Relaxed structures from a DFT study of N on As's site at the Ga core of the perfect 60° dislocation in GaAs (F-43m)

They can include metastable forms and reference structures, such as a clean host or a free molecule. Learned potentials proposed many of the starting structures, and made any amorphous part.

The defect in the dipole's cell (As287Ga288N), relaxed in r2SCAN:
576
Lattice="18.9511 -19.7375 -0.8986 22.6495 19.7375 0.508 0 0 16.0337" pbc="T T T"
As 24.836 -0.429 -0.223
As 23.018 -3.707 0.015
Ga 18.337 -2.881 0
Ga 25.323 -2.866 0.018
Ga 23.18 -6.171 0.143
As 16.102 -3.757 0.087
As 20.624 -16.863 0.209
Ga 16.031 -16.032 0.226
Ga 23.01 -16.03 0.208
As 23.182 -13.562 0.236
As 25.605 -10.273 0.232
Ga 20.921 -9.456 0.222
As 20.873 -6.994 0.164
As 27.961 -6.911 0.208
Ga 16.267 -6.199 0.223
As 30.342 -3.414 0.191
As 16.254 -13.587 0.324
Ga 25.549 -12.766 0.252
Ga 18.563 -12.747 0.262
As 18.615 -10.291 0.266
Ga 27.952 -9.434 0.271
Ga 30.304 -5.977 0.274
Ga 14.065 -9.49 0.383
As 14.012 -7.066 0.388
Ga 11.646 -3.02 0.416
As 11.139 -0.645 0.385
As 11.782 -10.297 0.509
Ga 32.871 -2.645 0.453
Ga 9.477 -6.372 0.621
As 7.166 -7.057 0.726
As 9.472 -3.99 0.745
As 40.426 -0.438 0.665
As 33.519 -0.187 0.699
Ga 35.935 0.455 0.705
Ga 32.287 3.839 0.677
As 36.334 2.887 0.786
Ga 5.173 -2.864 0.877
Ga 34.435 7.038 0.943
Ga 1.195 0.436 1.048
As 30 3.062 1.041
As 32.158 6.251 0.991
As 5.709 -0.446 1.074
Ga 8.134 0.326 1.069
As 8.817 2.742 1.14
Ga 27.566 7.074 1.23
Ga 29.819 10.273 1.163
Ga 11.356 3.452 1.267
As 11.313 6.005 1.252
Ga 13.65 6.928 1.328
As 13.656 9.453 1.277
As 27.525 9.493 1.255
Ga 25.335 13.585 1.34
Ga 25.449 3.744 1.414
As 18.405 6.158 1.409
As 25.317 6.189 1.35
Ga 20.713 6.984 1.404
As 20.67 9.446 1.376
Ga 16 10.285 1.35
Ga 22.976 10.281 1.35
As 23.029 12.737 1.381
As 16.062 12.779 1.354
Ga 18.427 13.564 1.398
As 25.505 16.036 1.42
As 14.448 -0.544 1.548
As 16.255 2.836 1.465
As 23.215 2.862 1.508
Ga 18.558 3.69 1.494
As 18.624 16.026 1.46
Ga 21 16.863 1.468
Ga 16.677 0.386 1.671
Ga 23.627 0.423 1.737
As 21.37 -0.438 1.754
As 28.277 -0.353 1.789
As 19.522 -3.716 2.027
Ga 21.797 -2.88 1.989
As 26.607 -3.654 2.066
Ga 14.934 -2.932 2.073
Ga 28.95 -2.764 2.127
Ga 30.292 0.881 2.07
As 17.132 -16.874 2.227
Ga 19.489 -16.026 2.207
Ga 22.028 -12.739 2.239
As 22.087 -10.272 2.228
Ga 24.418 -9.454 2.225
As 17.421 -7.015 2.228
As 24.388 -6.977 2.163
Ga 19.699 -6.172 2.16
Ga 26.716 -6.135 2.188
As 19.693 -13.568 2.259
Ga 15.169 -12.731 2.346
As 29.117 -10.312 2.294
Ga 17.48 -9.461 2.276
As 31.477 -6.871 2.308
As 15.197 -10.297 2.374
Ga 12.871 -6.272 2.41
Ga 33.846 -6.075 2.438
As 12.752 -3.858 2.398
Ga 10.64 -9.531 2.534
As 34.001 -3.57 2.478
As 10.614 -7.133 2.596
Ga 36.452 -2.848 2.566
As 36.979 -0.426 2.694
Ga 39.351 0.423 2.678
Ga 6.078 -6.215 2.755
Ga 8.462 -3.099 2.793
Ga 32.602 0.755 2.792
As 6.16 -3.784 2.857
As 33.155 3.113 2.861
Ga 35.448 3.781 2.87
As 35.532 6.207 2.932
As 2.268 -0.418 3.047
Ga 31.024 7.043 3.036
As 9.048 -0.731 3.096
Ga 4.647 0.428 3.077
As 5.192 2.859 3.108
Ga 7.645 3.618 3.139
Ga 28.833 3.874 3.094
As 30.981 9.46 3.117
As 7.755 6.112 3.162
As 28.735 6.281 3.197
Ga 10.136 6.893 3.235
As 12.668 2.706 3.311
As 24.115 9.456 3.347
Ga 12.487 10.33 3.259
Ga 26.398 10.302 3.275
As 26.428 12.737 3.328
Ga 13.148 0.233 3.431
As 26.644 2.915 3.398
Ga 14.99 3.639 3.426
As 14.878 6.127 3.357
As 21.886 6.162 3.413
Ga 17.206 6.974 3.4
Ga 24.165 7.007 3.359
As 17.178 9.454 3.362
Ga 19.51 10.268 3.381
As 19.572 12.734 3.4
Ga 21.903 13.564 3.396
Ga 24.435 16.886 3.441
As 19.77 2.862 3.525
Ga 22.045 3.705 3.496
As 22.099 16.022 3.462
As 17.903 -0.444 3.723
Ga 20.163 0.414 3.717
Ga 27.047 0.498 3.736
As 24.827 -0.431 3.787
As 23.018 -3.707 4.024
Ga 18.339 -2.879 4.009
Ga 25.324 -2.868 4.027
As 16.103 -3.754 4.096
As 20.611 -16.858 4.208
Ga 23.001 -16.029 4.21
As 23.179 -13.562 4.243
As 25.603 -10.276 4.24
Ga 20.925 -9.454 4.231
As 20.875 -6.992 4.173
As 27.957 -6.918 4.217
Ga 16.27 -6.194 4.232
Ga 23.181 -6.171 4.151
As 30.337 -3.428 4.202
Ga 16.105 -16.035 4.275
As 16.268 -13.581 4.334
Ga 25.545 -12.768 4.26
Ga 18.572 -12.742 4.274
As 18.621 -10.286 4.275
Ga 27.95 -9.438 4.28
Ga 30.298 -5.984 4.283
Ga 14.07 -9.481 4.393
As 14.014 -7.059 4.398
Ga 11.647 -3.024 4.423
As 11.139 -0.648 4.394
As 11.788 -10.293 4.517
Ga 32.874 -2.716 4.503
Ga 9.478 -6.378 4.627
As 7.172 -7.079 4.723
As 40.425 -0.432 4.673
Ga 35.916 0.449 4.708
As 9.473 -3.995 4.752
As 33.506 -0.299 4.757
Ga 5.173 -2.867 4.889
As 36.445 2.87 4.853
Ga 32.141 3.967 4.962
Ga 34.45 7.04 4.961
As 5.707 -0.448 5.085
Ga 8.132 0.326 5.078
Ga 1.193 0.441 5.056
As 8.814 2.742 5.15
As 29.916 3.089 5.121
As 32.138 6.351 5.052
Ga 27.58 7.054 5.228
Ga 29.832 10.245 5.15
Ga 11.354 3.452 5.276
As 11.312 6.005 5.26
Ga 13.65 6.929 5.336
As 13.655 9.454 5.284
As 27.535 9.476 5.253
Ga 25.335 13.585 5.349
Ga 25.477 3.74 5.404
As 18.407 6.16 5.419
As 25.326 6.183 5.353
Ga 20.716 6.985 5.413
As 20.671 9.447 5.386
Ga 15.997 10.294 5.352
Ga 22.978 10.28 5.361
As 23.029 12.737 5.391
As 16.055 12.791 5.352
Ga 18.422 13.567 5.405
As 25.504 16.037 5.431
As 16.258 2.838 5.475
As 23.235 2.862 5.507
Ga 18.562 3.692 5.506
As 18.617 16.029 5.466
Ga 20.994 16.869 5.473
As 14.45 -0.542 5.557
Ga 16.68 0.389 5.681
Ga 23.626 0.422 5.748
As 21.369 -0.438 5.764
As 28.279 -0.357 5.791
As 19.523 -3.715 6.035
Ga 21.798 -2.88 5.998
As 26.605 -3.656 6.076
Ga 14.935 -2.928 6.082
Ga 28.949 -2.77 6.136
Ga 30.28 0.895 6.08
Ga 19.519 -16.024 6.232
As 22.09 -10.27 6.238
Ga 24.42 -9.454 6.234
As 17.422 -7.013 6.237
As 24.389 -6.977 6.172
Ga 19.7 -6.17 6.169
Ga 26.715 -6.136 6.197
As 17.182 -16.881 6.269
As 19.701 -13.566 6.271
Ga 22.032 -12.737 6.25
As 29.115 -10.316 6.304
Ga 17.483 -9.459 6.285
As 31.474 -6.88 6.318
Ga 15.18 -12.729 6.354
As 15.2 -10.295 6.383
Ga 12.873 -6.267 6.42
As 12.753 -3.854 6.407
Ga 10.645 -9.527 6.545
Ga 33.85 -6.106 6.463
As 34.01 -3.62 6.516
As 10.618 -7.128 6.605
Ga 36.451 -2.856 6.58
As 36.97 -0.428 6.701
Ga 39.35 0.422 6.689
Ga 6.087 -6.236 6.759
Ga 8.463 -3.103 6.799
Ga 32.58 0.748 6.808
As 6.165 -3.798 6.862
Ga 35.451 3.793 6.876
As 33.159 3.104 6.981
As 35.539 6.214 6.95
As 9.047 -0.733 7.103
As 2.263 -0.414 7.057
Ga 4.642 0.432 7.085
As 5.18 2.862 7.116
Ga 7.637 3.618 7.147
Ga 31.004 7.104 7.087
As 30.973 9.504 7.149
Ga 28.78 3.894 7.154
As 7.751 6.111 7.171
As 28.728 6.3 7.222
Ga 10.133 6.891 7.243
As 12.668 2.707 7.319
Ga 12.484 10.325 7.268
Ga 26.407 10.294 7.277
As 26.433 12.73 7.331
Ga 13.148 0.234 7.439
As 26.614 2.91 7.427
Ga 14.989 3.64 7.434
As 14.878 6.129 7.364
As 21.893 6.16 7.42
Ga 17.204 6.98 7.406
Ga 24.175 7.001 7.367
As 17.174 9.463 7.369
As 24.123 9.451 7.353
Ga 19.508 10.271 7.389
As 19.568 12.737 7.407
Ga 21.9 13.568 7.403
Ga 24.43 16.89 7.449
As 19.785 2.864 7.533
Ga 22.066 3.705 7.504
As 22.093 16.027 7.47
As 17.908 -0.441 7.734
Ga 20.169 0.415 7.73
Ga 27.052 0.495 7.745
As 24.831 -0.432 7.796
As 23.019 -3.707 8.033
Ga 18.34 -2.877 8.018
Ga 25.324 -2.869 8.037
As 16.104 -3.752 8.104
As 20.612 -16.859 8.239
Ga 23.001 -16.03 8.23
As 25.603 -10.276 8.25
Ga 20.926 -9.454 8.241
As 20.875 -6.992 8.182
As 27.957 -6.918 8.226
Ga 16.271 -6.193 8.241
Ga 23.181 -6.171 8.16
As 30.337 -3.429 8.212
Ga 16.103 -16.035 8.291
As 16.269 -13.582 8.345
As 23.179 -13.562 8.256
Ga 25.545 -12.768 8.271
Ga 18.573 -12.742 8.284
As 18.622 -10.286 8.284
Ga 27.95 -9.438 8.289
Ga 30.298 -5.985 8.292
Ga 14.072 -9.48 8.403
As 14.015 -7.058 8.407
Ga 11.647 -3.022 8.433
As 11.139 -0.647 8.4
As 11.789 -10.291 8.528
Ga 32.875 -2.72 8.518
Ga 9.479 -6.375 8.637
As 7.173 -7.076 8.746
As 40.417 -0.432 8.689
Ga 35.913 0.448 8.717
As 9.474 -3.993 8.762
As 33.505 -0.301 8.769
Ga 5.174 -2.868 8.888
As 36.442 2.87 8.862
Ga 34.451 7.042 8.981
As 5.707 -0.448 9.088
Ga 8.131 0.326 9.084
Ga 1.188 0.44 9.069
Ga 32.138 3.972 9.064
As 32.139 6.356 9.076
As 8.813 2.742 9.155
As 29.912 3.097 9.151
Ga 27.575 7.07 9.247
Ga 29.833 10.249 9.191
Ga 11.354 3.452 9.283
As 11.312 6.005 9.268
Ga 13.649 6.929 9.345
As 13.655 9.453 9.294
As 27.532 9.488 9.269
Ga 25.484 3.739 9.443
As 18.407 6.161 9.423
As 25.328 6.183 9.37
Ga 20.716 6.985 9.418
As 20.672 9.447 9.39
Ga 15.997 10.29 9.369
Ga 22.979 10.28 9.363
As 23.03 12.737 9.394
As 16.056 12.783 9.379
Ga 18.422 13.566 9.416
Ga 25.337 13.582 9.352
As 25.505 16.035 9.433
As 16.258 2.839 9.48
As 23.241 2.863 9.53
Ga 18.562 3.692 9.508
As 18.616 16.029 9.481
Ga 20.992 16.868 9.487
As 14.449 -0.542 9.565
Ga 16.679 0.388 9.688
As 21.38 -0.435 9.777
As 28.288 -0.355 9.802
Ga 23.641 0.424 9.765
As 19.524 -3.714 10.044
Ga 21.8 -2.878 10.008
As 26.607 -3.654 10.085
Ga 14.935 -2.929 10.091
Ga 28.951 -2.765 10.146
Ga 30.291 0.896 10.093
As 22.087 -10.272 10.248
Ga 24.418 -9.454 10.244
As 17.423 -7.014 10.246
As 24.388 -6.977 10.181
Ga 19.7 -6.17 10.178
Ga 26.715 -6.135 10.206
As 17.135 -16.878 10.309
Ga 19.49 -16.027 10.256
As 19.694 -13.569 10.284
Ga 22.028 -12.739 10.261
As 29.116 -10.314 10.313
Ga 17.482 -9.461 10.294
As 31.475 -6.874 10.329
Ga 15.171 -12.731 10.362
As 15.199 -10.297 10.392
Ga 12.873 -6.268 10.43
As 12.753 -3.855 10.417
Ga 33.847 -6.089 10.484
As 34 -3.591 10.549
Ga 10.643 -9.526 10.554
As 10.616 -7.128 10.614
Ga 36.446 -2.85 10.593
As 36.957 -0.424 10.718
Ga 39.336 0.423 10.704
Ga 6.079 -6.216 10.767
Ga 8.463 -3.099 10.807
Ga 32.591 0.758 10.822
As 6.161 -3.784 10.869
Ga 35.438 3.779 10.887
As 35.535 6.206 10.966
As 9.048 -0.73 11.11
As 2.269 -0.419 11.062
Ga 4.647 0.429 11.092
As 5.193 2.859 11.125
As 33.149 3.111 11.09
Ga 31.024 7.056 11.132
Ga 7.645 3.618 11.155
Ga 28.822 3.916 11.19
As 7.755 6.111 11.18
As 28.727 6.315 11.24
As 30.984 9.47 11.179
As 12.668 2.707 11.326
Ga 10.135 6.892 11.252
Ga 12.486 10.328 11.278
Ga 26.399 10.301 11.289
As 26.429 12.736 11.34
Ga 13.148 0.235 11.447
Ga 14.99 3.64 11.441
As 14.878 6.128 11.372
As 21.887 6.161 11.428
Ga 17.206 6.974 11.415
Ga 24.168 7.006 11.375
As 17.178 9.454 11.379
As 24.116 9.455 11.361
Ga 19.511 10.268 11.396
As 19.572 12.733 11.414
Ga 21.904 13.564 11.409
As 19.773 2.862 11.539
As 26.654 2.921 11.462
Ga 22.049 3.705 11.51
As 22.099 16.021 11.475
Ga 24.435 16.885 11.454
As 17.904 -0.444 11.74
Ga 20.164 0.413 11.734
As 24.859 -0.422 11.815
Ga 27.091 0.505 11.774
As 23.022 -3.704 12.041
Ga 18.339 -2.88 12.026
Ga 25.328 -2.863 12.046
As 16.103 -3.754 12.113
As 20.625 -16.864 12.238
Ga 23.011 -16.03 12.233
As 20.874 -6.993 12.19
As 27.959 -6.913 12.235
Ga 23.181 -6.169 12.169
As 30.338 -3.418 12.225
Ga 16.029 -16.039 12.337
As 23.182 -13.562 12.263
Ga 25.548 -12.767 12.278
Ga 18.562 -12.748 12.296
As 18.615 -10.292 12.294
As 25.605 -10.274 12.258
Ga 20.921 -9.456 12.25
Ga 27.951 -9.435 12.298
Ga 16.269 -6.195 12.25
Ga 30.301 -5.977 12.301
As 16.252 -13.591 12.356
Ga 14.071 -9.482 12.412
As 14.015 -7.06 12.417
Ga 11.647 -3.02 12.441
As 11.139 -0.645 12.409
As 11.787 -10.284 12.537
Ga 9.477 -6.372 12.645
Ga 32.865 -2.665 12.559
As 7.166 -7.059 12.747
As 40.426 -0.439 12.689
Ga 35.884 0.456 12.727
As 9.473 -3.99 12.769
As 33.462 -0.204 12.849
Ga 5.173 -2.864 12.9
As 36.33 2.879 12.931
Ga 34.449 7.054 12.995
As 5.708 -0.446 13.098
Ga 8.134 0.327 13.093
Ga 1.195 0.436 13.073
As 32.167 6.293 13.13
As 8.817 2.742 13.164
As 29.968 3.151 13.198
Ga 29.821 10.271 13.184
Ga 11.356 3.452 13.292
Ga 32.264 3.885 13.315
As 11.313 6.005 13.277
Ga 27.566 7.073 13.264
As 13.656 9.452 13.302
As 27.526 9.493 13.278
Ga 25.456 3.744 13.439
As 18.406 6.158 13.433
As 25.317 6.188 13.376
Ga 13.65 6.928 13.353
Ga 20.714 6.985 13.427
As 20.671 9.446 13.4
Ga 16 10.284 13.375
Ga 22.976 10.281 13.374
As 23.03 12.737 13.404
As 16.062 12.776 13.382
Ga 18.427 13.563 13.423
Ga 25.335 13.584 13.362
As 25.505 16.036 13.444
As 16.256 2.838 13.489
As 23.22 2.86 13.529
Ga 18.559 3.691 13.518
As 18.624 16.025 13.484
Ga 21 16.863 13.49
As 14.449 -0.542 13.573
Ga 16.678 0.388 13.696
As 21.37 -0.441 13.78
As 28.356 -0.323 13.838
Ga 23.628 0.421 13.764
Ga 21.795 -2.884 14.015
As 19.519 -3.722 14.052
As 26.613 -3.64 14.093
Ga 14.935 -2.929 14.099
Ga 19.512 -16.026 14.248
As 24.392 -6.971 14.189
Ga 19.692 -6.181 14.186
Ga 26.72 -6.124 14.213
Ga 28.959 -2.752 14.16
Ga 30.318 0.996 14.227
As 17.169 -16.89 14.286
As 19.699 -13.568 14.288
Ga 22.032 -12.737 14.267
As 22.09 -10.27 14.255
As 29.117 -10.313 14.321
Ga 17.461 -9.483 14.302
Ga 24.422 -9.45 14.251
As 17.413 -7.03 14.254
As 31.477 -6.875 14.335
Ga 15.128 -12.785 14.37
As 15.173 -10.336 14.399
Ga 12.873 -6.265 14.437
As 12.752 -3.852 14.425
Ga 33.851 -6.1 14.481
As 34.022 -3.608 14.531
Ga 10.642 -9.519 14.564
As 10.616 -7.122 14.623
Ga 36.464 -2.85 14.595
As 36.971 -0.425 14.711
Ga 39.347 0.411 14.702
Ga 6.079 -6.217 14.778
Ga 8.462 -3.099 14.817
As 6.161 -3.785 14.88
Ga 32.662 1.151 14.884
Ga 35.055 3.685 14.906
N 33.127 3.136 14.971
As 35.473 6.125 14.967
As 9.049 -0.73 15.12
As 2.269 -0.419 15.072
Ga 4.648 0.43 15.101
As 5.193 2.86 15.133
Ga 31.009 7.124 15.109
Ga 7.646 3.618 15.164
Ga 28.754 3.912 15.18
As 7.756 6.112 15.188
As 28.726 6.318 15.248
As 30.969 9.519 15.17
As 12.668 2.706 15.335
Ga 10.136 6.892 15.26
Ga 12.486 10.327 15.285
Ga 26.397 10.303 15.3
As 14.878 6.127 15.381
As 21.884 6.161 15.437
Ga 17.206 6.974 15.424
Ga 24.163 7.007 15.384
As 17.178 9.454 15.388
As 24.115 9.456 15.371
Ga 19.51 10.268 15.406
As 19.573 12.733 15.424
As 26.428 12.738 15.351
Ga 21.904 13.564 15.419
Ga 13.148 0.234 15.455
As 19.771 2.86 15.548
As 26.599 2.915 15.452
Ga 14.989 3.639 15.45
Ga 22.046 3.705 15.518
As 22.099 16.021 15.485
Ga 24.435 16.885 15.465
As 17.903 -0.446 15.748
Ga 20.163 0.412 15.742
Ga 27.059 0.5 15.761
